Computed values

Task: estimate the r²SCAN on r²SCAN+rVV10 geometries result for a C atom (in a molecule with no bond to the surface; bonded to 3 H and C) of intact adsorbed EtCOOH on amorphous SiO2 with 4.1 OH groups/nm² (adsorption density 0.69 nm⁻²) (remark: one small patch, and a learned potential made the glass; the surface is metastable, as it has a lower form).
Answer: ground-state Bader charge of C 0.05 e, QTAIM charge of C in the presence of the core hole, including the hole's charge -1.11 e and gain in QTAIM electron population of the adsorbate due to the core hole (exaggerates the charge transfer) 0.06

Task: estimate the r²SCAN on r²SCAN+rVV10 geometries result for a C atom (bonded to 2 H, O and C) of intact adsorbed EtOH on amorphous HfO2 with 6.7 OH groups/nm² (adsorption density 0.84 nm⁻²) (remark: one small patch, and a learned potential made the glass).
Answer: ground-state Bader charge of C 0.48 e, QTAIM charge of C in the presence of the core hole, including the hole's charge -0.60 e and gain in QTAIM electron population of the adsorbate due to the core hole (exaggerates the charge transfer) 0.13

Q: What does r²SCAN on r²SCAN+rVV10 geometries give for a C atom (in C12H13Ru; bonded to 2 H and 2 C; one of 2 alike) of reacted (benzene)(1,3-cyclohexadiene)ruthenium (split into C12H13Ru (on Ru) and H (on Ru)) on bare Ru(0001) (coverage 0.99 per nm²) (remark: other products may be lower)?
A: The ground-state Bader charge of C is 0.03 e and the initial-state ΔBE(C 1s) range across like atoms (max − min) is 0.20 eV.

Task: estimate the r²SCAN on r²SCAN+rVV10 geometries result for a C atom (bonded to 3 H and C; one of 3 alike) of intact adsorbed AlEt3 on amorphous Al2O3 with 7.2 OH groups/nm² (adsorption density 0.90 nm⁻²) (remark: one small patch, and a learned potential made the glass; the surface is metastable, as it has a lower form).
Answer: ground-state Bader charge of C 0.03 e, QTAIM charge of C in the presence of the core hole, including the hole's charge -1.09 e and gain in QTAIM electron population of the adsorbate due to the core hole (exaggerates the charge transfer) 0.07

Q: What does r²SCAN on r²SCAN+rVV10 geometries give for a C atom (bonded to H, O and C, and to Mo of the surface) of intact adsorbed benzaldehyde on half-monolayer (2×1) phase of O in triply coordinated sites on Mo(110) (adsorption density 0.89 nm⁻²)?
A: The ground-state Bader charge of C is 0.25 e, the QTAIM charge of C in the presence of the core hole, including the hole's charge is -0.64 e and the gain in QTAIM electron population of the adsorbate due to the core hole (exaggerates the charge transfer) is 0.76.

Task: estimate the r²SCAN on r²SCAN+rVV10 geometries result for a C atom (in C4F5; bonded to 2 F and C; 2.6 Å above the adsorbate-free surface's top heavy atom) of reacted hexafluorobutadiene (split into C4F5 (on Si) and F (on Si)) on H/Si(100)-(2×1) (1 ML, one H per dimer atom) (adsorption density 0.85 nm⁻²) (remark: other products may be lower).
Answer: ground-state Bader charge of C 0.98 e